Calculations on the (100) surface of MgMnCu2S4 (I-42m) (8.0 Å film) with r2SCAN yield a magnetic moment of 0.38 μB/atom.
With LDA, we obtain for cadmium replacing zirconium (CdZr) in β-zirconium monosilicide (12.5% Cd) a mean density of states in a window of roughly ±0.4 eV centred on E_F of 0.415 states/eV per atom.
With HSE06, we obtain for the (110) surface of In2HfCl2Br4 (C2/m) (11.7 Å film) an ionisation energy of 6.90 eV.
With HSE06, we obtain for a (100)-oriented monoclinic RhCuSe4 surface (P2/m) (19.2 Å film) a calculated band gap of 0.00 eV.